DFT results

At the r²SCAN level, silver antimony diselenide (AgSbSe2) in C2/c, No. 15 shows a r2SCAN-calculated gap in the absence of spin-orbit effects of 1.01 eV. As measured, AgSbSe2 (Fm-3m) has a band gap of 0.58 eV (298 K).
According to r²SCAN, RbCd4P3 in R-3m, No. 166 has a r2SCAN-calculated gap in the absence of spin-orbit effects of 0.31 eV.
According to r²SCAN, ordered ZnSe0.5S0.5 in P-4m2, No. 115 has a r2SCAN-calculated gap in the absence of spin-orbit effects of 2.17 eV.
According to r²SCAN, FrNa2F3 in I4/mmm, No. 139 has a r2SCAN-calculated gap in the absence of spin-orbit effects of 6.20 eV.
At the r²SCAN level, Ga2GeSe4 in Cccm shows a r2SCAN-calculated gap in the absence of spin-orbit effects of 1.64 eV.
At the r²SCAN level, NaCuCdSe2 in P2/c, No. 13 shows a r2SCAN-calculated gap in the absence of spin-orbit effects of 1.92 eV.
According to r²SCAN, Pb2CdSnCl8 in P2/m has a r2SCAN-calculated gap in the absence of spin-orbit effects of 2.98 eV.
At the r²SCAN level, TlZnP3O9 in Pbcm, No. 57 shows a r2SCAN-calculated gap in the absence of spin-orbit effects of 4.85 eV.
At the r²SCAN level, Li2PbI4 in C2/m, No. 12 shows a r2SCAN-calculated gap in the absence of spin-orbit effects of 2.81 eV.
According to r²SCAN, RbCaSbBr6 in P312, No. 149 has a r2SCAN-calculated gap in the absence of spin-orbit effects of 3.27 eV.
According to r²SCAN, claudetite II (diarsenic trioxide) has a r2SCAN-calculated gap in the absence of spin-orbit effects of 3.68 eV. Experiment gives it a band gap of 4.0 eV (monoclinic).
At the r²SCAN level, KAg2Cl3 in Cmcm, No. 63 shows a r2SCAN-calculated gap in the absence of spin-orbit effects of 2.33 eV.
At the r²SCAN level, CaPaAsO2 in I4mm, No. 107 shows a r2SCAN-calculated gap in the absence of spin-orbit effects of 0.43 eV.
At the r²SCAN level, Cs2LiBiF6 in Fm-3m, No. 225 shows a r2SCAN-calculated gap in the absence of spin-orbit effects of 5.39 eV.
According to r²SCAN, Ca2WO5 in Pnma, No. 62 has a r2SCAN-calculated gap in the absence of spin-orbit effects of 3.15 eV.
At the r²SCAN level, Sr2TeO5 in Cmcm shows a r2SCAN-calculated gap in the absence of spin-orbit effects of 2.84 eV.
At the r²SCAN level, C9H9N3O5 in P21, No. 4 shows a r2SCAN-calculated gap in the absence of spin-orbit effects of 2.36 eV.
According to r²SCAN, Ca4BiNTe in Cmcm has a r2SCAN-calculated gap in the absence of spin-orbit effects of 0.98 eV.
At the r²SCAN level, C15H15ClCuN3 in Cmc21, No. 36 shows a r2SCAN-calculated gap in the absence of spin-orbit effects of 2.08 eV.
According to r²SCAN, caesium heptafluoroxenate (CsXeF7) in P213, No. 198 has a r2SCAN-calculated gap in the absence of spin-orbit effects of 4.02 eV.
According to r²SCAN, strontium tellurite (SrTeO3) in C2, No. 5 has a r2SCAN-calculated gap in the absence of spin-orbit effects of 3.87 eV.
At the r²SCAN level, LiIn2GaI4 in P2/m, No. 10 shows a r2SCAN-calculated gap in the absence of spin-orbit effects of 1.13 eV.
According to r²SCAN, YScI6 in C2, No. 5 has a r2SCAN-calculated gap in the absence of spin-orbit effects of 2.44 eV.
At the r²SCAN level, Ag6AtCl5 in C2/m shows a r2SCAN-calculated gap in the absence of spin-orbit effects of 1.12 eV.